NbCo3C4 (Pm-3m) by DFT-HSE06 (remark: doubtful: the cell and its end members may not have kept one structure) => mixing energy relative to NbC and CoC in the Fm$\bar{3}$m structure 75.93 meV per atom